r²SCAN with HSE06 band edges run on tetragonal DyNbO4, W_{Nb} defect (remark: 4f levels left out) finished: (+/0) CTL above the VBM = 4.18 eV, (+/0) CTL below the CBM = 1.27 eV, (0/-) CTL above the VBM = 5.08 eV, (0/-) CTL below the CBM = 0.38 eV
r²SCAN + spin-orbit coupling run on copper nickel selenide (Cu3NiSe4) (No. 215) finished: magneto-crystalline anisotropy energy density K_MCA = 0.032 MJ/m³, anisotropy energy E_ani = 0.031 meV per magnetic atom
DFT-r2SCAN run on a-Al0.8Zr0.2O1.6/GaN heterojunction (remark: a learned potential made the glass) finished: insulator density = 3.479 g cm⁻³, relative permittivity of the insulating film at optical frequencies = 3.009
DFT-r2SCAN run on intermetallic NiPt2 (No. 139) finished: hyperbolic spectral bandwidth Δ(ħω) = 0.00 eV
r²SCAN + spin-orbit coupling run on intermetallic ScCoZn2 (No. 63) finished: magneto-crystalline anisotropy energy density K_MCA = 0.015 MJ/m³, anisotropy energy E_ani = 0.0057 meV per magnetic atom
DFT-r2SCAN run on La4IrPtAg2 (P2/m), 193Ir Mössbauer spectrum finished: quadrupole splitting (QS) at the Ir site = -0.96 mm/s, main component Vzz of the EFG tensor at Ir = -6.01 ×10²¹ V/m², asymmetry parameter of the electric field gradient at Ir = 0.49
r²SCAN + spin-orbit coupling run on strontium indium gallium sulfide (Sr2InGaS5) (No. 36), hole carriers finished: maximum power factor per unit relaxation time (PF/τ) at 600 K = 21 ×10¹⁰ W/(m K² s)
r²SCAN + spin-orbit coupling run on Ba2Zn2Sb2O (No. 194) (remark: The undoped crystal's own electrons and holes change the coefficient by 10 μV/K or more up to 10¹⁹ per cm³ at 900 K, and the second set's often at heavier doping and lower temperature too. Those values hang on the gap, and on giving electrons and holes the same relaxation time. r2SCAN usually makes a gap too narrow. HSE06 gives these bands a gap of 0.85 eV) finished: Seebeck coefficient α at 300 K without doping = 152 uV/K